DFT results

According to HSE06 on r2SCAN geometries, a Zn atom (bonded to 4 O and 1 H; to 4 O without the defect; 1.87 Å from the defect) at interstitial H (charge -1; as H on metal; nearest metals Zn at 1.6 Å, Zn at 1.9 Å, Zn at 2.6 Å, Zn at 2.8 Å and Zn at 2.9 Å) in amorphous indium gallium zinc oxide with an atomic ratio of In:Ga:Zn = 1:1:4 (remark: such values missed their lab check; a learned potential made the glass; usually not the lowest form at this charge; includes a lasting rearrangement of the glass) has a quadrupole coupling C_Q of ⁶⁷Zn of 18.8 MHz.
At the HSE06 level, a vacancy of Ga in wurtzite GaN (P63mc) (charge -1, spin 1, about Cs symmetry, nucleus: Ga with 4 N at 1.86 to 1.99 Å, 3.32 Å from the atom with the most spin, mean of 2 alike) (remark: the isotropic part lacks core polarization) shows an isotropic ⁶⁹Ga hyperfine coupling a of -5.29 MHz and an axial ⁶⁹Ga hyperfine coupling b (A∥ = a + 2b) of -0.17 MHz.
At the PBEsol on HSE06 geometries level, Fe on Ga's site in β-Ga2O3 (C2/m) (charge +1, spin 2, on the Ga site with 6 O at a mean 2.00 Å, about C1 symmetry, nucleus: O with 2 Ga at 1.84 to 1.94 Å and 1 Fe at 1.96 Å, 1.96 Å from the atom with the most spin) (remark: the ground state is unsure) shows an isotropic ¹⁷O hyperfine coupling a of -20.3 MHz, an axial ¹⁷O hyperfine coupling b (A∥ = a + 2b) of -3.32 MHz, a quadrupole coupling eQVzz/h of ¹⁷O of 3.85 MHz and a net spin on the atom (in its Voronoi cell) of 0.225 electrons.
At the DD-PBE0 on HSE06 geometries level, Fe on a lattice site in silicon (Si) (charge 0, spin 2, about Cs symmetry, nucleus: Si with 4 Si at 2.35 to 2.36 Å, 5.94 Å from the atom with the most spin, mean of 2 alike) (remark: the isotropic part lacks core polarization) shows an isotropic ²⁹Si hyperfine coupling a of -3.83 MHz and an axial ²⁹Si hyperfine coupling b (A∥ = a + 2b) of -0.73 MHz.
At the r2SCAN molecular dynamics level, one impact of a neutral 25 eV Ar atom on bare W(110) surface (normal incidence, aimed 0.1 Å from the topmost W atom, impact parameters 0.10 Å to top-layer W and 1.48 Å to W lying 2.1 Å below the top, slab temperature 0 K, depth measured from the topmost host atom (negative above it)) (remark: one trajectory, not a mean) shows a kinetic energy of the projectile (at 39.4 fs) of 11.06 eV, a kinetic energy of the projectile (at 48 fs) of 12.40 eV, a kinetic energy of the projectile (at 56.4 fs) of 12.66 eV and a kinetic energy of the projectile (at 64.7 fs) of 12.70 eV.
At the RPBE//rev-vdW-DF2 level, the reaction N2H4* → 2 NH2* on Mo(110) precovered with 7.1 NH per nm² (1.12 nm² cell) (remark: the layer has a lower arrangement that the search missed; the search may have missed a lower arrangement of the layer; any barrier to entering the layer is left out) shows an energy of the transition state relative to the gas-phase reactant of 0.13 eV.
At the ωB97X-D3(BJ) level, gaseous TiF2(NMe2)⁺ (singlet, cation of: (dimethylamido)difluorotitanium) shows a Hirshfeld charge on the Ti atom of 1.04 e, a Hirshfeld charge on each F atom of -0.18 e and a Hirshfeld charge on the dimethylamido ligand of 0.31 e.
At the PBEsol level, Ruddlesden-Popper Sr3Ti2O7 with 2 La for Sr and 2 Al for Ti in 2 formula units (lowest arrangement found, stress-free, space group P21/m) (remark: not checked against measurements; its symmetry isn't settled; a negative frequency is imaginary) shows a lowest zone-center optical phonon (24-atom cell, no LO-TO splitting) of -13 cm-1 and a highest zone-center optical phonon (24-atom cell, no LO-TO splitting) of 793 cm-1.
At the r2SCAN-D4//ωB97X-D3(BJ) level, the gas-phase dissociative ionization e⁻ + InMe(NMe3) → In(NMe3)⁺ + CH3 + 2 e⁻ (remark: not checked against measurements) shows a thermochemical threshold energy at 0 K of 6.94 eV.
According to ωB97X-D3(BJ), gaseous Ga(hfac) (name: (hexafluoroacetylacetonato)gallium) has a zero-point energy of 1.827 eV.
According to HSE06, an adatom of Au on free-standing monolayer InSe (remark: such sites, shapes and spins missed their lab check) has a net spin moment (charge +1) of 0.0 μB, a distance from the Au atom to its nearest neighbour, Se (charge +1) of 2.39 Å, a height of the Au atom above the sheet's outer atomic plane (charge +1) of 0.49 Å, a Bader charge of the Au atom (charge +1) of -0.05 e, a net spin moment (charge 0) of 1 μB and a distance from the Au atom to its nearest neighbour, Se (charge 0) of 2.41 Å.
At the r2SCAN with semicore states level, an O atom (bonded to 2 In and 2 Zn at 1.97 to 2.18 Å) in a-InGaZnO4 model prepared by cooling at 3 K/ps (quenched sample no. 3, free of defects) (remark: such values missed their lab check; a learned potential made the glass) shows a quadrupole coupling C_Q of ¹⁷O of -1.96 MHz.